| formula | case | method | remark | result |
|---|---|---|---|---|
| a free-standing (101) film of 8 cation layers cut from polar orthorhombic (Pca21) Hf0.5Zr0.5O2 | polar axis c, Hf and Zr in alternate planes, with 1 × (O replaced by NH) on each face per 37 Å² cell | PBEsol on r²SCAN+rVV10 geometries | not checked against measurements; includes the effect of the field from its faces' net charge; the bare film is only metastable; it may have no barrier to the lower form; only metastable | reaction energy relative to the bare film per O replaced by NH, with NH3 consumed and H2O released (negative if favorable) 0.859 eV |
| freestanding (100)-oriented ZrO2 thin film 6 cation layers thick, cut from the ferroelectric orthorhombic Pca2_1 phase | bulk P along [001], H2O surface density of 4 per 26 Å² on each of the two faces | r²SCAN on r²SCAN+rVV10 geometries | the same calculation in r2SCAN+rVV10 missed its lab check; the bare film is only metastable | binding energy per adsorbed H2O relative to the pristine film (negative for favorable binding) -0.986 eV |
| freestanding (101)-oriented HfO2 thin film 8 cation layers thick, cut from the ferroelectric orthorhombic Pca2_1 phase | polar axis ∥ c, 1×2 cell (73 Å²), F⁻ added on the (+) face and O→F substitution on the (−) face, 3 each per cell | one-shot HSE06 on r²SCAN+rVV10 orbitals and geometries | not checked against measurements; includes the effect of the field from its faces' net charge; the bare film is only metastable | E(modified film + released H2O) − E(bare film + consumed HF), per pair of charges added to the faces -3.354 eV |